Simulation summary

MoAs (I4_1md, No. 109), (001) plane strained biaxially by +0.5%
functional: PBEsol
density of states within about 0.2 eV of the Fermi level: 0.700 states/eV per atom
mean Fermi velocity: 3.472 10⁵ m/s
energy relative to the unstrained cell: 0.783 meV/atom
mean in-plane stress, positive in tension: 1.614 GPa

Heusler ZnCo2Ge, using the FeCo2Ge cell parameters
functional: PBEsol
mean Fermi velocity: 2.667 10⁵ m/s
largest spin moment on one atom: 0.091 μB

HfMoSe4 (P-3m1, No. 164), +1.5% (0001) biaxial strain, out-of-plane dimension fixed
functional: PBE+D3(BJ)
density of states within about 0.4 eV of the Fermi level: 0.185 states/eV per atom
energy relative to the unstrained cell: 5.364 meV/atom
mean in-plane stress, positive in tension: 2.716 GPa

Cd3S2Se (P3m1), -1% uniaxial strain along [0001]
functional: Stillinger-Weber (force field)
energy relative to the unstrained cell: 0.790 meV/atom
uniaxial stress, positive in tension: -1.007 GPa

BiRuO3 (R3c, No. 161), -4.5% strain applied along the [0001] axis
functional: PBEsol
density of states within about 0.2 eV of the Fermi level: 0.571 states/eV per atom
energy relative to the unstrained cell: 14.97 meV/atom
uniaxial stress, positive in tension: -9.368 GPa

Li3Pb (Fm-3m, No. 225)
functional: r²SCAN
density of states within about 0.2 eV of the Fermi level: 0.314 states/eV per atom
mean Fermi velocity: 8.542 10⁵ m/s

Ga2AlN3 (P3m1, No. 156)
functional: PBE
electron effective mass: 0.19 m_e

YSc2Al2N5 (R3m, No. 160), (0001) plane strained biaxially by -3%
functional: PET-MAD-S 1.6+D3(BJ) (machine-learned potential)
volume: 10.0 Å³/atom